Simulation summary

- AgFe2GaTe4 (I-42m): r²SCAN+rVV10 maximum integrated spin magnetization within an atomic sphere 3.26 μ_B, mean spin-splitting energy over the uppermost 1 eV of the occupied bands 0.020 eV, average spin splitting within 1 eV above the conduction band minimum 0.025 eV, E(best non-AM order) − E(best AM order) 8.6 meV per magnetic atom